| crystal | system | method | remark | result |
|---|---|---|---|---|
| α-cristobalite SiO2(101) surface with 4.9 single silanol groups per nm² | band of the Hf-O stretch of OH bonded to Hf (mixed with the Zr-O stretch of O bonded to Hf and Zr; one mode per cell) at the reacting site after the step Hf-O-H* + ZrCl4 → Hf-O-ZrCl3* + HCl (earlier: HfCl4 binds at O-H and loses Cl as HCl, then H2O replaces the grafted group's Cl with OH, releasing HCl (three times)), 1.6 nm² cell | PBEsol | the product may have lower forms | mean length of the bonds involved in the stretch 1.961 Å |
| reaction cyclo[CH2CH2CH2CH2CH2CH]* → cyclo[CH2CH2CH2CH2CHCH]* + H* on Si-terminated C49-TiSi2(021) (axes a < c < b) | - | rev-vdW-DF2 | - | r(C···H) of the scissile bond in the transition structure 1.90 Å; transition-state imaginary-mode wavenumber with immobile slab atoms, sign dropped 455 cm⁻¹; net Bader charge of the adsorbate at the transition state -1.34 e; ZPVE correction to the forward barrier height -0.19 eV |
| reaction NbH3Cp2* → NbH3(Cp)* + (Cp)* on Si-terminated NbSi2(10-12) | - | RPBE//rev-vdW-DF2 | - | barrier height from the adsorbed reactant to the transition state 0.71 eV; ETS − E(gas-phase reactant) 0.56 eV |
| gas-phase dissociative electron attachment e⁻ + AlMe(OH) → Al(OH) + CH3⁻ | - | ωB97M-V//ωB97X-D3(BJ) | not checked against measurements | 0 K thermochemical threshold energy 1.21 eV |